TaN(100) (cubic, clean, distorted), surface Ta atom (bonded to 5 N, and to Cl of the adsorbate; 0.5 Å below the adsorbate-free surface's top heavy atom; one of 2 alike) beside reacted SOCl2 (split into OS (on Ta) and 2 × Cl (on Ta)), at a coverage of 0.65/nm²
functional: r2SCAN+rVV10
remark: the thin slab distorts; the surface is metastable, as it has a lower form; other products may be lower
shortest Ta-N bond distance: 2.13 angstrom
maximum bond distance r<sub>max</sub>(Ta–N): 2.34 angstrom
distance from surface Ta to the bonded Cl atom of the adsorbate: 2.38 angstrom